Simulation summary

ScPd6Sn2 [P-62m] by r2SCAN -> bulk modulus B 139 GPa
Ti2Co3Mg2 [R3m] by EAM (force field) (remark: doubtful: it relaxed to a cell whose proportions differ from the given one's by over 8%) -> bulk modulus B 106 GPa
MgSc3Au2 [P4/mmm] by PET-OMat-S (machine-learned potential) -> bulk modulus B 69 GPa
Cd5ZnS4Te2 [P3m1] by PBEsol -> bulk modulus B 53 GPa
As2S2Se [R-3m], with the lattice vectors of Sc2S2Se by r2SCAN+D3(BJ) -> bulk modulus B 30 GPa
ZnHg3Se2Te2 [Cmm2] by PET-MAD-S 1.6+D3(BJ) (machine-learned potential) -> bulk modulus B 47 GPa
defect zinc blende Si3P4 by r2SCAN -> bulk modulus B 79 GPa
Re7Fe [Fm-3m] by PBEsol -> bulk modulus B 372 GPa
Zr3O [P6322] by PBEsol -> bulk modulus B 144 GPa
Rb2AuCuTe2 [C2/m] by PBEsol -> bulk modulus B 14 GPa
MoCo2Cu [I4/mmm] by MACE-MPA-0 (machine-learned potential) -> bulk modulus B 239 GPa
N [P21], under 4 GPa by r2SCAN+D3(BJ) -> bulk modulus B 23 GPa; vs measured: N (solid) at ambient pressure: bulk modulus = 1.2 GPa (isothermal)
Sr3PbCu2O6 [P-1], ordering with P-1 symmetry, 44% of pairs unlike by r2SCAN -> bulk modulus B 107 GPa
BeHgZn2S4 [R3m] by PBEsol -> bulk modulus B 75 GPa
Zr6RuSi2 [P-62m], with the lattice vectors of Zr6RuGa2 by r2SCAN -> bulk modulus B 112 GPa
Y2CoIr2Pd [C2/m] by MACE-MPA-0 (machine-learned potential) (remark: not the ground state) -> bulk modulus B 135 GPa